{"compound": "a-InGaZnO4 (low density, 5.53 g/cc)", "system": "Ga atom (bonded to 4 O; 3.89 Å from the defect) at an O vacancy holding one H (charge -1; as H on metal; the missing O was bonded to 1 In and 2 Ga; nearest metals Ga at 1.6 Å, In at 2.3 Å, Ga at 2.6 Å, Zn at 3.5 Å and Ga at 3.5 Å)", "method": "r2SCAN meta-GGA", "remark": "such values missed their lab check; a learned potential made the glass; metals trap two of the electrons, and in HSE06 such forms are almost never as stable as charge +1; includes a lasting rearrangement of the glass", "quadrupole interaction constant C_Q of the ⁷¹Ga nucleus [MHz]": -14.9, "quadrupolar asymmetry": 0.38}
{"compound": "the gas-phase reaction Sr(NEt2)2 → SrH(NEt2) + EtN=CHMe", "method": "PBE0-D3(BJ)", "remark": "not checked against measurements; the saddle lies below the separated products", "ΔH^‡(298 K), single step [kJ/mol]": 94.0, "entropy of activation at 298 K and 1 bar (one step) [J/(mol K)]": -10}